[DFT (r2SCAN)] V5WCr4 (P4/mmm): average volume per atom = 13.1 A^3/atom
[DFT (r2SCAN)] BaSrAl4O8 (P-31m): average volume per atom = 13.6 A^3/atom